According to r2SCAN, Pb at the Σ3 (112)[1-10] symmetric tilt grain boundary in bcc Mo (substituting on the most open Mo site, one solute atom per 0.73 nm²) (remark: this method missed its lab check) has an energy of the segregated solute minus that of the solute on a substitutional site in bulk Mo of -0.41 eV.